DFT results

Compound; Symmetry; System; Theory; Result
CuAu-ordered Ga0.5Al0.5As; P-4m2; -1.5% equibiaxial strain in (001); PBEsol+D3; hole eff. mass (directional harmonic avg.) 0.135 m_e
Cd2ZnTe3; Cmc21; -1% equibiaxial strain in (010); DFT (PBE); "hole eff. mass (directional harmonic avg.) 0.184 m_e; E_strain 1.274 meV per atom; half-trace of the in-plane stress tensor (compression negative) -0.610 GPa"